According to dielectric-dependent PBE0, an a-Al₀.₉Si₀.₁O₁.₅₅/InSb gate stack (remark: a learned potential made the glass; this method failed its lab check) has a computed insulator gap of 7.501 eV.
At the dielectric-dependent PBE0 level, amorphous Zr0.7Sc0.3O1.85 on 4H-SiC (remark: a learned potential made the glass) shows a computed insulator gap of 5.686 eV.
According to dielectric-dependent PBE0, an a-P₀.₇Sn₀.₃O₂.₃₅/InP gate stack (remark: a learned potential made the glass; this method failed its lab check) has a computed insulator gap of 6.652 eV.